{"formula": "CdZnIn4Se8", "sg": "F-43m", "xc": "r²SCAN+rVV10", "volumetric mass density [g/cm^3]": 5.91, "cohesive energy [eV per atom]": 3.22}
{"formula": "Ba3Cu2Ge2O3", "sg": "No. 139", "xc": "r²SCAN+rVV10", "volumetric mass density [g/cm^3]": 6.45, "energy above the lowest-energy combination of other phases [meV per atom]": 61, "cohesive energy [eV per atom]": 4.84, "N(EF) [per eV per atom]": 0.15}
{"formula": "TaNi12Si3", "sg": "No. 229", "xc": "DFT-PBEsol", "volumetric mass density [g/cm^3]": 9.34, "energy above the lowest-energy combination of other phases [meV per atom]": 21, "N(EF) [per eV per atom]": 0.29}
{"formula": "cation-ordered wurtzite Zn3WN4", "xc": "DFT-r2SCAN", "volumetric mass density [g/cm^3]": 7.43, "energy above the lowest-energy combination of other phases [meV per atom]": -188, "cohesive energy [eV per atom]": 4.36}
{"formula": "RhAs", "sg": "Pnma", "xc": "DFT-HSE06", "volumetric mass density [g/cm^3]": 9.67, "energy above the lowest-energy combination of other phases [meV per atom]": 22, "experimental value": "density = 9.72 g/cm³ (cherepanovite, natural mineral with minor Ru, Pt, Ni, calculated from X-ray cell)"}
{"formula": "CuGa2O3(OH)", "sg": "Pmn21", "xc": "r²SCAN+D4", "volumetric mass density [g/cm^3]": 5.73, "energy above the lowest-energy combination of other phases [meV per atom]": 19}
{"formula": "KFe5Si2O12", "sg": "No. 5", "xc": "r²SCAN+U", "volumetric mass density [g/cm^3]": 3.66}
{"formula": "Cs2RbAl2AsSe3", "sg": "No. 11", "xc": "r²SCAN+rVV10", "volumetric mass density [g/cm^3]": 4.02, "energy above the lowest-energy combination of other phases [meV per atom]": 38, "cohesive energy [eV per atom]": 3.54}
{"formula": "cubic antiperovskite Sr3SnO", "xc": "r²SCAN+rVV10", "volumetric mass density [g/cm^3]": 4.91, "energy above the lowest-energy combination of other phases [meV per atom]": -64, "cohesive energy [eV per atom]": 4.15, "experimental value": "density = 4.78 g/cm³ (perovskite type)"}
{"formula": "CaCu2O2", "sg": "No. 141", "xc": "DFT-r2SCAN", "volumetric mass density [g/cm^3]": 5.07, "energy above the lowest-energy combination of other phases [meV per atom]": 70, "cohesive energy [eV per atom]": 4.64}
{"formula": "CsSrRu3RhAs4", "sg": "Pmm2", "xc": "DFT-r2SCAN", "volumetric mass density [g/cm^3]": 6.91, "energy above the lowest-energy combination of other phases [meV per atom]": 17, "cohesive energy [eV per atom]": 4.53, "N(EF) [per eV per atom]": 0.38}
{"formula": "Li2CdTe2", "sg": "P3m1", "xc": "r²SCAN+rVV10", "volumetric mass density [g/cm^3]": 4.85, "energy above the lowest-energy combination of other phases [meV per atom]": 31, "cohesive energy [eV per atom]": 2.80}
{"formula": "Li2LaBiTe", "sg": "No. 166", "xc": "r²SCAN+D4", "volumetric mass density [g/cm^3]": 5.42, "energy above the lowest-energy combination of other phases [meV per atom]": 187}
{"formula": "Sc4TaC3SBr", "sg": "No. 160", "xc": "DFT-r2SCAN", "volumetric mass density [g/cm^3]": 5.71, "energy above the lowest-energy combination of other phases [meV per atom]": 23, "cohesive energy [eV per atom]": 6.37, "N(EF) [per eV per atom]": 0.31}
{"formula": "Lu15AlTi8O40", "sg": "No. 1", "xc": "r²SCANh", "volumetric mass density [g/cm^3]": 6.97, "energy above the lowest-energy combination of other phases [meV per atom]": 83}
{"formula": "LiSbO3", "sg": "Pnna", "xc": "r²SCAN+rVV10", "volumetric mass density [g/cm^3]": 5.48, "energy above the lowest-energy combination of other phases [meV per atom]": -48, "cohesive energy [eV per atom]": 4.50}